Calculated properties

rVV10 run on rhombohedral CH6BF4N3 (R3m), 3 GPa finished: mean electron effective mass = 2.20 m_e
HSE run on MgSnPSb (I212121) finished: mean electron effective mass = 0.12 m_e
GGA-PBEsol run on rhombohedral ScBiS3 (R3c), (0001) biaxial strain, ε = -1% finished: mean electron effective mass = 0.66 m_e
GGA-PBEsol run on tetragonal Cu2MnHfS4 (I-42m) finished: mean electron effective mass = 0.87 m_e